First-principles data

Formula; Theory; Remark; Thermochemical threshold at 0 K [eV]
F atom elimination from SiF3(OSiH3) upon gas-phase electron capture to leave the SiF2(OSiH3)⁻ anion; ωB97M-V//ωB97X-D3(BJ); not checked against measurements; 4.67
Cl atom elimination from TaO2Cl upon gas-phase electron capture to leave the TaO2⁻ anion; PBE0-D3(BJ)//ωB97X-D3(BJ); not checked against measurements; 2.45
gas-phase dissociative electron attachment e⁻ + SiMe(NCO) → Si(NCO) + CH3⁻; ωB97M-V//ωB97X-D3(BJ); not checked against measurements; 3.13
dipolar dissociation (DD) channel e⁻ + IrH2Cl → Cl⁻ + [IrH2]⁺ + e⁻ (gas phase); CCSD(T)//ωB97X-D3(BJ); not checked against measurements; 8.64
the gas-phase dissociative electron attachment e⁻ + HfCl2(OEt) → HfCl2 + OEt⁻; PBE0-D3(BJ)//ωB97X-D3(BJ); not checked against measurements; 3.72
electron-induced breakup of a free Ge(SH) molecule into atomic germanium, the SH⁺ cation and 2 outgoing electrons; ωB97M-V//ωB97X-D3(BJ); "not checked against measurements; an atom's spin-orbit lowering may be too small"; 13.69
gas-phase dissociative electron attachment e⁻ + HfCp(NMe2) → HfCp + NMe2⁻; ωB97M-V//ωB97X-D3(BJ); "not checked against measurements; spin-contaminated"; 3.39
gas-phase dissociative ionization e⁻ + ZnCpMe → ZnCp⁺ + CH3 + 2 e⁻; ωB97M-V//ωB97X-D3(BJ); not checked against measurements; 10.56